Simulation summary

Task: estimate the DFT (LDA) result for ordered PbSnSe₀.₅S₀.₅Te (Pm, no. 6).
Answer: volume 28.1 Å³/atom

Q: What does MS-PBEl give for Ca1 Ni2 Sr1 Zn1 (Imm2, no. 44)?
A: The volume is 21.0 Å³/atom.

Task: estimate the r²SCAN-L result for Au1 Ir1 S2 (R3̄m, no. 166).
Answer: volume 19.6 Å³/atom

Task: estimate the PET-MAD-S 1.6 (machine-learned potential) result for C2 Y3 (C2/m, no. 12).
Answer: volume 21.0 Å³/atom

Task: estimate the N12 result for Ga5 N2 P2 Sb1 (R3m, no. 160).
Answer: volume 17.7 Å³/atom

Q: What does BEEF-vdW give for Nb1 Re1 Se2 Te2 (P3m1, no. 156)?
A: The volume is 25.1 Å³/atom.

Q: What does r²SCAN+SOC give for YHfIr2 (P4/mmm)?
A: The volume is 18.7 Å³/atom.

Task: estimate the DFT (LDA) result for ZrSn2S3Se3 (P3m1) (+0.75% uniaxial strain along [11-20]).
Answer: volume 23.0 Å³/atom